Calculated properties

Calculations on a neutral Se interstitial in W3MoS7Se (Pm) (24-atom cell, from the pure elements) with rVV10 (remark: doubtful: the cells may differ in a second way, such as a distortion that only some of them made, so their differences needn't come from the stated change) yield a formation energy of 3.02 eV.
Calculations on a neutral Co vacancy (4-fold site) in MgCo6SbAs3 (P-6m2) (33-atom cell, from the pure elements) with r2SCAN meta-GGA yield a formation energy of -0.14 eV.
With HSE06 hybrid DFT, we obtain for a neutral Ni-on-Pd antisite (site 3 of 3) in Pd3NiSi4 (Pm) (32-atom cell, from the pure elements) (remark: doubtful: it includes the strain energy of another functional's geometry) a formation energy of 0.41 eV.
Calculations on a neutral In vacancy in La2Zn2In (P4/mbm) (30-atom cell, from the pure elements) with DFT (PBEsol) yield a formation energy of 2.37 eV.